Computed values

compound	case	theory	remark	result
NH2N* dissociation to NH2* + N* at the (111) surface of platinum	-	r²SCAN+rVV10//rev-vdW-DF2	the same calculation in rev-vdW-DF2 missed its lab check	activation energy (Ea) relative to the adsorbed reactant state 1.13 eV
reaction Al(dmap)I2* → AlI2* + dmap* on Al/Cu-terminated η2-CuAl(001) (axes b < c < a)	dmap: 1-dimethylamino-2-propoxide	r²SCAN+rVV10//rev-vdW-DF2	the same calculation in rev-vdW-DF2 missed its lab check	activation energy (Ea) relative to the adsorbed reactant state 0.99 eV; apparent activation energy relative to the gas-phase reactant -1.60 eV
HCOOH* decomposition to COOH* and H* on the (321) face of molybdenum carrying 1.8 acetylacetonate groups per square nanometer	1.67 nm² cell, acac: acetylacetonate	RPBE//rev-vdW-DF2	the layer has a lower arrangement that the search missed	activation energy (Ea) relative to the adsorbed reactant state 0.41 eV; reverse reaction barrier with respect to separately adsorbed products 0.64 eV
SiHCl3(ads) → SiCl3(ads) + H(ads) on Si-terminated Mo3Si(110), PF3-precovered at 3.7 nm⁻²	1.35 nm² cell	rev-vdW-DF2	this method missed its lab check on clean surfaces' barriers	activation energy (Ea) relative to the adsorbed reactant state 0.42 eV
reaction Ru(Me-amd)2(CO)2* → Ru(Me-amd)(CO)2* + Me-amd* on Ru(0001) precovered with 5.7 NH per nm²	1.59 nm² cell, Me-amd: N,N'-dimethylacetamidinate	r²SCAN+rVV10//rev-vdW-DF2	the same calculation in rev-vdW-DF2 missed its lab check on clean surfaces' barriers	activation energy (Ea) relative to the adsorbed reactant state 0.68 eV; apparent activation energy relative to the gas-phase reactant -3.44 eV
reaction Rh(acac)(cod)* → Rh(cyclo[CH2CH2CHCHCH2CHCHCH])(acac)* + H* on Rh(211) precovered with 1.1 acac per nm²	1.78 nm² cell, acac: acetylacetonate, cod: 1,5-cyclooctadiene	rev-vdW-DF2	this method missed its lab check on clean surfaces' barriers	activation energy (Ea) relative to the adsorbed reactant state 0.50 eV; apparent activation energy relative to the gas-phase reactant -2.99 eV
bond-breaking step that turns adsorbed PH2 into adsorbed PH plus hydrogen adatom on Al/Ru-terminated RuAl(110)	-	RPBE//rev-vdW-DF2	the saddle is mainly another motion than the bond's breaking	activation energy (Ea) relative to the adsorbed reactant state 0.46 eV
elementary step HCHO* → HCO* + H* on the Ir(111) surface precovered by 2.5 Me-amd nm⁻²	1.61 nm² cell, Me-amd: N,N'-dimethylacetamidinate	r²SCAN+rVV10//rev-vdW-DF2	the same calculation in rev-vdW-DF2 missed its lab check on clean surfaces' barriers	activation energy (Ea) relative to the adsorbed reactant state 0.11 eV; reverse reaction barrier with respect to separately adsorbed products 0.79 eV
dissociation of adsorbed Ta(CH3)2(NH) to adsorbed Ta(CH3)2 and NH on N-terminated ε-TaN(10-11)	-	RPBE//rev-vdW-DF2	the saddle has no imaginary mode on a rigid slab	activation energy (Ea) relative to the adsorbed reactant state 0.98 eV
the reaction CoO(Cp)* → Co(Cp)* + O* on Co(0001)	-	rev-vdW-DF2	this method missed its lab check	activation energy (Ea) relative to the adsorbed reactant state 0.45 eV
the reaction ScCp2Cl* → ScCp2* + Cl* on Al/Sc-terminated Al3Sc(111) precovered with 10.3 Sc per nm²	2.03 nm² cell	optB88-vdW//rev-vdW-DF2	the same calculation in rev-vdW-DF2 missed its lab check on clean surfaces' barriers; the program warned about an electronic state; an adsorbed state may be short-lived; it may split as it lands	activation energy (Ea) relative to the adsorbed reactant state 0.14 eV
the reaction Ti(N(CH3)2)3(Cp)* → Ti(CH3NCH2)(N(CH3)2)2(Cp)* + H* on Si-terminated C54-TiSi2(111) precovered with 8.8 Cl per nm²	1.82 nm² cell	RPBE//rev-vdW-DF2	the surface itself rearranges; the layer rearranges into a lower form than its reference; an adsorbed state may be short-lived; counts from the reactant's rearranged layer; may include a further rebuilding of the surface; only an estimate, as no saddle converged; the reactant is unbound in this method, so this means little	activation energy (Ea) relative to the adsorbed reactant state 0.97 eV
CHOH_ads → COH_ads + H_ads on aluminum-terminated NiAl(100)	-	optB88-vdW//rev-vdW-DF2	the same calculation in rev-vdW-DF2 missed its lab check	activation energy (Ea) relative to the adsorbed reactant state 1.41 eV
reaction SiH2I2* → SiH2I* + I* on Si-terminated PtSi(011) (axes b < a < c) precovered with 6.3 I per nm²	1.58 nm² cell	optB88-vdW//rev-vdW-DF2	the same calculation in rev-vdW-DF2 missed its lab check on clean surfaces' barriers; the surface itself rearranges; the barrier may be too high, as the path starts above the reactants' lowest state; the layer rearranges into a higher form than its reference, and a lower one may exist	activation energy (Ea) relative to the adsorbed reactant state 1.73 eV; reverse reaction barrier with respect to separately adsorbed products 0.75 eV
reaction Ti(NH3)Cp2* → Ti(NH2)Cp2* + H* on N/Ti-terminated TiN(100)	-	rev-vdW-DF2	this method missed its lab check; the barrier may be far too high, as the path may not begin at the reactant's lowest pose	activation energy (Ea) relative to the adsorbed reactant state 0.78 eV
the reaction SiCHCH2* → CH2CH* + Si* on Al/Cu-terminated θ-CuAl2(101)	-	r²SCAN+rVV10//rev-vdW-DF2	the same calculation in rev-vdW-DF2 missed its lab check	activation energy (Ea) relative to the adsorbed reactant state 0.83 eV